Simulation summary

Ni$_{3}$Cu$_{7}$ intermetallic (space group C2/m), +2% equibiaxial strain in (010)
functional: BEEF-vdW
density of states within about 0.2 eV of the Fermi level: 0.584 states/eV per atom

TaSSe (space group R3m), at the lattice parameters of ReSSe
functional: r2SCAN+rVV10
remark: doubtful: it relaxed to a cell whose proportions differ from the given one's by over 8%
density of states within about 0.2 eV of the Fermi level: 0.707 states/eV per atom
mean Fermi velocity: 2.943 10⁵ m/s

titanium niobium germanide Ti$_{2}$Nb$_{2}$Ge$_{3}$ (space group R$\bar{3}$m)
functional: rMS-RPBEl
remark: doubtful: the average over energy may be far from the value at the Fermi level itself, and can even change the other way
density of states within about 0.2 eV of the Fermi level: 0.367 states/eV per atom

zirconium tin platinum selenide ZrSnPtSe$_{6}$ (space group P3m1), +1% equibiaxial strain in (0001)
functional: LDA
density of states within about 0.2 eV of the Fermi level: 0.182 states/eV per atom
energy relative to the unstrained cell: 1.977 meV/atom
mean in-plane stress, positive in tension: 1.431 GPa